We ran r²SCAN+rVV10 on ML SnTe (structure type: SnS) (at -2% strain along the armchair axis with the other axis held, uniform polarization reversal at fixed lattice, s is the path length over all atoms) (remark: not checked against measurements) and found that its energy at a distance of 0.03 Å along the path minus the initial energy is 0.2 meV per 4-atom cell, its energy at a distance of 0.08 Å along the path minus the initial energy is 0.7 meV per 4-atom cell, its energy at a distance of 0.13 Å along the path minus the initial energy is 0.9 meV per 4-atom cell, its energy at a distance of 0.16 Å along the path minus the initial energy is 0.9 meV per 4-atom cell and its energy at a distance of 0.2 Å along the path minus the initial energy is 0.6 meV per 4-atom cell.